Simulation summary

- Si: silicon with 2 O and 1 Si added, structure b895a3: PBEsol energy from the start -0.43 eV